First-principles data

Task: estimate the OFR2 result for Cᵢ× in tetragonal ScZr₄In₅ (P4/mmm, no. 123) (40-atom host supercell, chemical potentials taken from the elemental phases) (remark: doubtful: it includes the strain energy of another functional's geometry).
Answer: formation energy 0.00 eV

Q: What does DFT-r2SCAN give for cubic V₂MoMn (Fm3̄m, no. 225)?
A: The density of states within about 0.4 eV of the Fermi level is 0.602 states/eV per atom.

Q: What does DFT-r2SCAN give for tetragonal NpOs₂Si₂ (I4/mmm, no. 139)?
A: The density of states within about 0.4 eV of the Fermi level is 0.601 states/eV per atom, the spin polarisation near the Fermi level is 22.29 % and the largest spin moment on one atom is 3.570 μB.

Q: What does DFT-PBEsol give for tetragonal FeIr₄Zn (P4/mmm, no. 123) (remark: not the ground state)?
A: The density of states within about 0.2 eV of the Fermi level is 1.013 states/eV per atom, the spin polarisation near the Fermi level is -0.96 %, the shear modulus (Hill average) is 140.7 GPa, the Young's modulus (Hill average) is 358.5 GPa, the elastic constant C11 is 528.5 GPa and the elastic constant C12 is 139.0 GPa.

Task: estimate the DFT-r2SCAN result for a cubic PtIn₂(311) slab (Fm3̄m, no. 225) (3.8 Å thick).
Answer: work function 3.90 eV

Task: estimate the DFT-HSE06 result for La substituting for Np in NpH2 (Fm-3m) (1 in 8) (remark: not the ground state; doubtful: the cells may be in different spin or electronic states, so their differences needn't come from the stated change).
Answer: density of states within about 0.4 eV of the Fermi level 0.177 states/eV per atom, spin polarisation near the Fermi level -25.79 %, net spin moment of the cell 29.93 μB and largest spin moment on one atom 3.211 μB

Q: What does DFT-HSE06 give for Zr(Ta) (site 3 of 4) in triclinic TaW (P1̄, no. 2) (site fraction 1/16)?
A: The substitution energy is 0.94 eV.

Task: estimate the PET-OMat-S (machine-learned potential) result for the (001) surface of MnPd4 (I4/m) (3.9 Å film) (remark: not the ground state).
Answer: surface energy 1.53 J/m²

Task: estimate the DD-RSH-CAM result for Hf(V) (site 1 of 2) in InVO₄-I (site fraction 1/4).
Answer: theoretical widest gap near the Fermi level 3.650 eV, theoretical gap between filled and empty levels 3.650 eV, net spin moment of the cell 1 μB and largest spin moment on one atom 0.552 μB

Q: What does r²SCAN+rVV10 give for V(Fe)× in tetragonal YFe₂BSi (I4mm, no. 107) (25-atom supercell)?
A: The density of states within about 0.4 eV of the Fermi level is 0.544 states/eV per atom, the spin polarisation near the Fermi level is -10.60 %, the net spin moment of the cell is 16.75 μB and the largest spin moment on one atom is 2.253 μB.

Task: estimate the DFT-PBEsol result for orthorhombic Zr₆MoW₃ (Amm2, no. 38) (remark: doubtful: it relaxed to a cell whose proportions differ from the given one's by over 8%).
Answer: density of states within about 0.4 eV of the Fermi level 1.411 states/eV per atom and energy of mixing from Zr3W2 and Zr3Mo2 in the I4/mmm structure 0.710 meV/atom

Task: estimate the DFT-r2SCAN result for Tl(Hg) in trigonal Mg₃HgZn₂Te₆ (P3m1, no. 156) (site fraction 1/4) (remark: doubtful: the moment doesn't fit the electron count, so bands are partly filled on this k-mesh).
Answer: theoretical widest gap near the Fermi level 0.346 eV and theoretical gap between filled and empty levels 0.000 eV